Within DFT-PBEsol, polar orthorhombic HfO2 (space group Pca2_1) with 6.25% of the cations replaced by Gd and 6.25% by Nb (zero stress, one Hf28Gd2Nb2O64 special quasirandom structure (SQS)) (remark: not checked against measurements) is found to have a mean optical permittivity of 5.25. Within ωB97M-V/SMD//B3LYP-D4 with 12 explicit outer waters, aqueous [PtCl3(OH)(H2O)2] (octahedral, singlet) is found to have a total intrinsic atomic orbital charge on the outer waters of 0.28 e. trisilicon tetranitride [P6_3/m] (β-Si3N4 prototype, stretched along [10-10] with all other strains free to relax) was studied in RPBE (remark: past the peak, where the crystal may have given way), where its true tensile stress (at 21.9% tensile strain) equals 23.3 GPa. an isolated slab with 8 metal-atom layers built from bulk ferroelectric Pca21 ZrO2 in the (101) orientation (pristine surfaces, polar along [001], lateral lattice parameters relaxed, initial cell areas, faces identified by the initial polarization) was studied in one-shot HSE06 on r²SCAN+rVV10 orbitals and geometries (remark: not checked against measurements), where its energy of the crystal that it was cut from relative to the bulk monoclinic (P21/c) phase equals 62.4 meV per cation.